Calculated properties

Compound  Symmetry  Case  Theory  Result
Ir2VO7  P21/c  -  r2SCAN+rVV10  cell volume per atom 10.4 Å³/atom
WFe2CoP2  Pmn21  transition: Curie  DFT-r2SCAN  magnetic energy difference E_disordered − E_ordered 59 meV per spin; proportion of spin magnitude preserved under magnetic disorder 87 %; pressure difference Δp (magnetically disordered minus ordered) -0.5 GPa
V3C2  C2/m  -  DFT-r2SCAN  ΔH_f -0.59 eV atom⁻¹
Pb2TiO3  P-3  -  r2SCAN+U+rVV10  density 7.74 g/cm3; energy above the lowest-energy combination of other phases 115 meV per atom; density of states at the Fermi level 0.04 per eV per atom
La2MgNiO5  C2/c  -  r2SCAN+U  cell volume per atom 12.7 Å³/atom
BeGeW2Te6  Cm  -  r2SCAN+rVV10  ΔH_f 0.05 eV atom⁻¹
ordered Zr0.25Ti0.75MnFe  P-4m2  (113) surface plane  DFT-r2SCAN  surface energy γ 2.36 J m-2
Mo3Mn3C  Fd-3m  -  DFT-PBEsol  density 9.32 g/cm3; energy above the lowest-energy combination of other phases 6 meV per atom; density of states at the Fermi level 0.88 per eV per atom